Computed values

wurtz-stannite MgCu₂SiS₄, neutral S-site vacancy (VS) by HSE06 hybrid DFT => change in net magnetic moment per vacancy 0.00 μB
AgCdGaTe3 (I-42d), (103) surface by r²SCAN+rVV10 => γ_surf 0.42 J/m^2